DFT results

| compound | space group | system | method | remark | result |
|---|---|---|---|---|---|
| YWN3 | R3c | holes | r2SCAN with spin–orbit coupling | - | thermoelectric power at 600 K and a carrier density of 1e+18 cm⁻³ 782 μV K⁻¹; thermoelectric power at 600 K and a carrier density of 1e+19 cm⁻³ 584 μV K⁻¹; thermoelectric power at 600 K and a carrier density of 1e+20 cm⁻³ 387 μV K⁻¹; thermoelectric power at 600 K and a carrier density of 1e+21 cm⁻³ 201 μV K⁻¹ |
| Pb2As3O6Br | P21/m | - | DFT-r2SCAN | - | wavenumber ν̃ of the most intense IR line 614 cm-1; maximum IR mode intensity 2063 km/mol; total infrared intensity 8221 km/mol; highest polar LO phonon frequency 784 cm-1 |
| V2Si2O7 | P-1 | - | r2SCAN+U | - | V phonon band center 287 cm-1; Si phonon band center 586 cm-1; O phonon band center 513 cm-1 |
| C6H2KN3O7 | P21/m | free carriers (electrons) | r2SCAN with spin–orbit coupling | The electrons are so heavy that they may hop rather than move in bands, which the calculation assumes | thermoelectric power at 600 K and a carrier density of 1e+18 cm⁻³ -788 μV K⁻¹; thermoelectric power at 600 K and a carrier density of 1e+19 cm⁻³ -590 μV K⁻¹; thermoelectric power at 600 K and a carrier density of 1e+20 cm⁻³ -391 μV K⁻¹; thermoelectric power at 600 K and a carrier density of 1e+21 cm⁻³ -190 μV K⁻¹ |